First-principles data

1. non-crystalline Hf–Lu–O–N (32.8 at.% Hf, 6.7 at.% Lu, 30.3 at.% O and 30.3 at.% N): r2SCAN+rVV10 (remark: a learned potential made the glass) Cahill minimum lattice thermal conductivity at 300 K 0.88 W/(m K), Cahill–Pohl κ_min in the high-temperature limit 0.98 W/(m K), compressional wave velocity 4.73 km/s, transverse acoustic velocity 2.48 km/s
2. non-crystalline GeTeSe (atomic ratio Ge:Te:Se = 39:7:54): r2SCAN (remark: a learned potential made the glass) ε(0) 12.022
3. non-crystalline Si–Y–Al–O–N (32.4 at.% Si, 3.4 at.% Y, 2.3 at.% Al, 39 at.% O and 22.9 at.% N): r2SCAN+rVV10 (remark: a learned potential made the glass) ρ 2.89 g/cm³
4. non-crystalline Al–Si–B–O–N (25.8 at.% Al, 13.7 at.% Si, 3.4 at.% B, 28.5 at.% O and 28.5 at.% N): r2SCAN+rVV10 (remark: a learned potential made the glass) mean Born effective charge of aluminum 2.74 e, mean Born effective charge of boron 1.93 e, mean Born effective charge of nitrogen -2.26 e, mean Born effective charge of oxygen -1.97 e, mean Born effective charge of silicon 3.13 e